Calculated properties

Crystal; System; Theory; Remark; Chemical shift ΔE_b of the carbon 1s binding energy relative to carbon bonded to 3 hydrogen atoms and to carbon in AcOH vapour [eV]
(111) facet of In2O3 in the bixbyite structure, hydroxylated to 3.4 bridging OH per nm²; "C atom (in C2H3O2; bonded to 3 H and C) of reacted acetic acid (split into C2H3O2 (on In) and H (on O)), coverage = 0.56/nm2"; HSE06 ΔSCF on r²SCAN+rVV10 geometries; "not checked against measurements; other products may be lower"; -1.56